* Ruddlesden-Popper Ba2ZrO4, carbon dopant on an oxygen site (C_O) (next to 2 Zr), substituted fraction x = 1/20: DFT (r2SCAN) net spin moment of the cell 2 μB
* L12 MnPt3 [Pm-3m], Zn substituting for Pt, 1 in 24: DFT-PBEsol (remark: doubtful) net spin moment of the cell 33.25 μB
* BaC2 [C2/c], cesium dopant on a barium site (Cs_Ba), Cs doping level: 25%: DFT (r2SCAN) net spin moment of the cell 1 μB, largest spin moment on one atom 0.079 μB
* beta-Ge3N4 [P63/m], Ta substituting for Ge, 1 in 12: DFT (r2SCAN) net spin moment of the cell 0.944 μB
* La2ScFeO6 [P-1], neutral O interstitial, 30-atom cell: PBEsol+U (remark: not the ground state) net spin moment of the cell 15 μB, largest spin moment on one atom 4.113 μB
* Cd4Zn2S5Te [P3m1], neutral Zn vacancy (next to 4 S), 36-atom cell: DFT-PBEsol (remark: doubtful: the moment doesn't fit the electron count, so bands are partly filled on this k-mesh) net spin moment of the cell 0.750 μB, largest spin moment on one atom 0.151 μB
* K2Sn2S5 [C2/c], chlorine dopant on a sulfur site (Cl_S) (site 1 of 3), substituted fraction x = 1/20: r2SCAN+rVV10 net spin moment of the cell 1 μB, largest spin moment on one atom 0.108 μB
* NpAs2 [P4/nmm], neutral neptunium self-interstitial (Np_i), cell size N_atoms = 24: DFT (LDA) (remark: doubtful) net spin moment of the cell 23.04 μB
* Sc4InAlN6 [P3m1], mercury dopant on an indium site (Hg_In), substituted fraction x = 1/4: DFT (r2SCAN) (remark: doubtful) net spin moment of the cell 0.334 μB, largest spin moment on one atom 0.040 μB
* Ba2CdTeO6 [Fm-3m], neutral vacancy on the barium sublattice (V_Ba), cell size N_atoms = 30: DFT (r2SCAN) net spin moment of the cell 2 μB, largest spin moment on one atom 0.197 μB
* K2MnI5 [I4mm], neutral vacancy on the iodine sublattice (V_I) (1-fold site), cell size N_atoms = 32: DFT (r2SCAN) net spin moment of the cell 17 μB, largest spin moment on one atom 4.316 μB
* HfTaFe4 [F-43m], neutral vacancy on the hafnium sublattice (V_Hf), cell size N_atoms = 24: hybrid DFT (HSE06) (remark: doubtful) net spin moment of the cell 31.99 μB
* Y2Mo2O7 [Fd-3m], Sr substituting for Y, 1 in 8: HISS net spin moment of the cell 15 μB, largest spin moment on one atom 1.342 μB
* VPt3S8 [P-3m1], bismuth dopant on a platinum site (Bi_Pt) (site 1 of 2), substituted fraction x = 1/9: SOGGA (remark: doubtful) net spin moment of the cell 3.381 μB
* Fe6CoNi3 [P4mm], silver dopant on an iron site (Ag_Fe) (site 1 of 6), Ag doping level: 8.33%: DFT (r2SCAN) net spin moment of the cell 40.42 μB, largest spin moment on one atom 3.108 μB
* beta-SiC, magnesium dopant on a silicon site (Mg_Si), substituted fraction x = 1/27: DFT-PBEsol net spin moment of the cell 2 μB, largest spin moment on one atom 0.184 μB
* Cd7Se3Te4 [R3m], antimony dopant on a selenium site (Sb_Se) (site 1 of 3), substituted fraction x = 1/9: DFT (r2SCAN) (remark: doubtful: the moment doesn't fit the electron count, so bands are partly filled on this k-mesh) net spin moment of the cell 0.556 μB, largest spin moment on one atom 0.124 μB
* scheelite-type BaWO4 [I41/a], sodium dopant on a tungsten site (Na_W), substituted fraction x = 1/8: TASK net spin moment of the cell 4.989 μB, largest spin moment on one atom 0.753 μB
* NbOBrI2 [C2/m], molybdenum dopant on a niobium site (Mo_Nb), substituted fraction x = 1/6: rVV10 net spin moment of the cell 1 μB
* CePtAl4Ge2 [R-3m], neutral Al interstitial, 32-atom cell: DFT-PBEsol net spin moment of the cell 2.48 μB, largest spin moment on one atom 0.523 μB
* CsB2TaO6 [Pmn21], Hf substituting for Ta, 1 in 4: DFT-PBEsol net spin moment of the cell 1 μB, largest spin moment on one atom 0.358 μB
* ScGeSb3Te7 [P3m1], neutral Te vacancy (site 7 of 7), 36-atom cell: rVV10 (remark: doubtful) net spin moment of the cell 0.206 μB, largest spin moment on one atom 0.030 μB
* Al2Se2Te [I41md], arsenic dopant on a selenium site (As_Se), substituted fraction x = 1/16: DFT (r2SCAN) net spin moment of the cell 1 μB, largest spin moment on one atom 0.357 μB
* Y2WO6 [P42/mnm], calcium dopant on an yttrium site (Ca_Y), substituted fraction x = 1/8: MS-PBEl (remark: doubtful: the moment doesn't fit the electron count, so bands are partly filled on this k-mesh) net spin moment of the cell 0.894 μB, largest spin moment on one atom 0.063 μB